WCo4Ga3 [P4/mmm, #123] | WC | density of states N(E) averaged over approximately E_F ± 0.2 eV 0.621 states/eV per atom